{"compound": "CuGa5", "space_group": "I4/mcm, No. 140", "system": "Co-on-Cu substitution, 1 out of 4", "method": "r2SCAN", "cell length a [Å]": 6.328, "lattice parameter c [Å]": 9.789, "mean dopant-site bond length (CN = 10) [Å]": 2.541, "relative change in mean atomic volume [%]": -2.060}
{"compound": "Ta4Mo3", "space_group": "R3m, No. 160", "method": "r2SCAN", "cell length a [Å]": 4.569, "lattice parameter c [Å]": 19.56, "crystallographic density D_x [g/cm³]": 14.25, "mean distance to the closest neighbouring atom [Å]": 2.740, "closest atom–atom distance [Å]": 2.702}
{"compound": "Y3PtGa3", "space_group": "P-1, No. 2", "method": "r2SCAN", "cell length a [Å]": 4.322, "b [Å]": 5.753, "lattice parameter c [Å]": 13.60}
{"compound": "CaMnAsH", "space_group": "P4/nmm, No. 129", "method": "r2SCAN", "cell length a [Å]": 4.069, "lattice parameter c [Å]": 8.314}
{"compound": "Cd2ZnS2Te", "space_group": "P3m1, No. 156", "method": "r2SCAN", "cell length a [Å]": 4.182, "lattice parameter c [Å]": 10.46, "crystallographic density D_x [g/cm³]": 5.051, "mean distance to the closest neighbouring atom [Å]": 2.532, "closest atom–atom distance [Å]": 2.494}
{"compound": "NaCl-type ScS", "system": "Bi-on-Sc substitution, 1 out of 27", "method": "r2SCAN", "cell length a [Å]": 5.268, "relative change in mean atomic volume [%]": 3.467}
{"compound": "Ge7Si4C", "space_group": "Cm", "method": "r2SCAN", "cell length a [Å]": 14.25, "b [Å]": 3.814, "lattice parameter c [Å]": 9.133}
{"compound": "CaSn2Br6", "space_group": "C2/m, No. 12", "method": "rVV10", "cell length a [Å]": 14.68, "b [Å]": 4.311, "lattice parameter c [Å]": 9.678}